According to PBE+U, RbFeGe3O8 in C2 has a lattice constant a of 9.340 Å, a lattice constant b of 14.19 Å, a lattice constant c of 7.676 Å and a β of the conventional cell of 115.9 °.
At the r2SCAN+rVV10 level, Al3NSb2 in P3m1 (-3.6% biaxial strain in the (0001) plane, other dimensions held) (remark: doubtful) shows a density of states at the Fermi level of 0.332 states/eV per atom.
At the rVV10 level, PbSi₃C₂Ge₂ in P3m1 shows a density of states within about 0.2 eV of the Fermi level of 0.173 states/eV per atom.
According to GGA-PBE, BaCa2F6 in P-3m1 (P-3m1 order with 33% unlike pairs) has a calculated band gap of 6.8 eV.
According to PBE+D3(BJ), BiSbS₃ in R3m has an energy of formation of -0.4 eV/atom.
According to MACE-MPA-0 (machine-learned potential), In₃PAs₂ in Imm2 has a shear modulus (Hill average) of 23.68 GPa, a Young's modulus (Hill average) of 62.66 GPa, a Poisson's ratio (Hill average) of 0.323, a Vickers hardness (empirical estimate) of 3.576 GPa, a longitudinal speed of sound in a polycrystal of 4.215 km/s and a transverse speed of sound in a polycrystal of 2.156 km/s.
According to GGA-PBEsol, FeCoB2 in P21/m (+2.4% shear strain between [100] and [010]) has a net moment of 0.3 μB/atom.
At the LDA level, CoTe (cobalt(II) telluride) in P6₃/mmc shows an energy of formation of 0.0 eV/atom. Experiment gives CoTe (P63/mmc) a formation enthalpy of -37.6 kJ/mol (NiAs type, 298 K).
At the GGA-PBE level, CdZnS₂ (cadmium zinc sulfide) in P4̄m2 ((001) in-plane biaxial strain of -4.5%, no out-of-plane cell relaxation) shows a lowest optical phonon at the zone centre (negative if imaginary) of 55.15 cm⁻¹, a mean electronic relative permittivity of 6.055 and a long-wavelength refractive index (mean over directions) of 2.461.
At the GGA-PBE level, Zr₃Nb₃CN₅ in Cm (remark: doubtful: it includes the strain energy of another functional's geometry) shows an energy of formation of -1.3 eV/atom.
At the WC level, MgTi₁₁Si₈ (magnesium titanium silicide) in P4/m ((001) in-plane biaxial strain of +1.6%, no out-of-plane cell relaxation) shows a density of states within about 0.4 eV of the Fermi level of 0.767 states/eV per atom.
According to WC, Mn₂Ag₄GaSn intermetallic in R3̄m has a net moment of 1.0 μB/atom.
According to WC, Cu₂Mn₂PAs in P4mm has a net moment of 0.0 μB/atom.
According to AM05, GaAlN₂ (gallium aluminum nitride) in P3m1 (uniaxial strain ε = -2% along [11̄00]) has a hole mass (harmonic mean over directions) of 0.569 m_e.
At the GGA-PBE level, CdZnO2 in P-4m2 shows a volume of 15 Å³/atom.
At the WC level, GeSi₃C₆ in R3m shows a calculated band gap of 0.0 eV.
According to SevenNet-0 (machine-learned potential), Sc₂PCl in Fmmm (at p = 6 GPa) (remark: doubtful: it relaxed to a cell whose proportions differ from the given one's by over 8%) has a volume of 18 Å³/atom.
According to HSE06@PBE, a freestanding sheet of Ga₃TeS₂ (uniaxially strained in-plane by +3%, normal to a shortest lattice vector) has a calculated smallest direct gap of 2.129 eV.
According to GGA-PBEsol, TlInI₂ (thallium indium iodide) in P4/mmm has a shear modulus (Hill average) of 9.55 GPa, a Young's modulus (Hill average) of 25.26 GPa, an elastic constant C11 of 38.89 GPa, an elastic constant C12 of 15.97 GPa and an elastic constant C13 of 15.98 GPa.
According to GGA-PBE, BaSrCa₂Ti₄O₁₂ in I4/mmm (+2% (001) biaxial strain) has a volume of 12 Å³/atom.
According to LDA, In₃ScN₄ (indium scandium nitride) in Pc (at the lattice parameters of In₃AlN₄) has a mean electron mass of 0.20 m_e.
According to GGA-PBEsol, Cu4NH in P-43m (remark: without LO-TO splitting) has a top optical phonon of 1378 cm-1.
According to GFN1-xTB (tight binding), WMoS3Se in P3m1 (+2.25% shear strain between [1-100] and [11-20]) has a calculated band gap of 1.3 eV.
According to GGA-PBE, Hf2Zr3O10 in R-3m (at 10 GPa) has a lattice constant a of 3.561 Å, a lattice constant c of 43.61 Å, a density of 8.226 g/cm³, a mean distance to the nearest neighbour of 2.173 Å, a shortest distance from Zr to its first shell of neighbours of 2.183 Å and a longest distance from Zr to its first shell of neighbours of 2.195 Å.
According to GGA-PBE, Cd2SSe in P3m1 (+0.75% uniaxial strain along [0001]) (remark: without LO-TO splitting) has a top optical phonon of 246 cm-1.
At the r²SCAN level, Fe₂Tl₂F₇ (iron thallium fluoride) in Imma shows a largest spin moment on one atom of 4.160 μB.
At the r²SCAN level, In2PAs in P3m1 (+1% biaxial strain in the (0001) plane) shows a calculated band gap of 0.4 eV.
At the GGA-PBEsol level, NiTa₂O₆ (nickel tantalate) in P1̄ (remark: doubtful) shows a mean electron mass of 2.95 m_e.
At the GGA-PBEsol level, SnSi₂ (tin silicide) in P6/mmm (remark: doubtful: it includes the strain energy of another functional's geometry) shows an energy relative to the Imm2 structure of 238.1 meV/atom.
At the Stillinger-Weber (force field) level, Cd₂HgS₂Se in P3m1 (-0.8% (0001) biaxial strain) (remark: without LO-TO splitting) shows a top optical phonon of 373 cm-1.
According to GFN1-xTB (tight binding), fcc titanium has an energy relative to the bcc structure of -144.1 meV/atom.
At the PET-OMat-S (machine-learned potential) level, Li₂NiTiS₄ (lithium nickel titanium sulfide) in P2/m (uniaxial strain ε = +1% along [001]) shows an energy relative to the unstrained cell of 0.330 meV/atom and a uniaxial stress, positive in tension of 0.664 GPa.